Computed values

rutile GeO2 (P42/mnm) with Zr on 2.08% of the Ge sites (7.5×10²⁰ cm⁻³), periodic array of neutral dopants, at the undoped r2SCAN lattice, no spin-orbit coupling by TASK on r2SCAN geometries (remark: not checked against measurements) -> mean energy of the second-lowest Zr d level in the conduction band above the valence band edge 5.75 eV, bottom of the second-lowest Zr d level in the conduction band above the valence band edge 5.67 eV, second-lowest Zr d CB-level top, E − E_VBM 5.86 eV, occupation of the second Zr d level from the bottom within the conduction band 0.0 %, on-site Zr contribution to the second-lowest Zr d state in the conduction band 54 %